Calculations on NbZn7Se8 [#8] (pair in the close arrangement) with DFT (PBEsol) yield a minimum distance between the two niobium atoms of 3.592 Å. With hybrid DFT (HSE06), we obtain for NbGa5Se9 [P1] (close pair) a minimum distance between the two niobium atoms of 2.618 Å. With r2SCAN+rVV10, we obtain for Nb2Sb12Te21 [#148] (far configuration) a minimum distance between the two niobium atoms of 6.522 Å. With DFT (r2SCAN), we obtain for Nb2Mo16C9 [C2] (middle pair) a minimum distance between the two niobium atoms of 4.133 Å. Calculations on Sc9NbGe6 [P-31m] (far pair) with DFT (r2SCAN) yield a minimum distance between the two niobium atoms of 4.583 Å. Calculations on NbAl8 [#12] (pair in the middle configuration) with DFT (r2SCAN) yield a minimum distance between the two niobium atoms of 3.674 Å.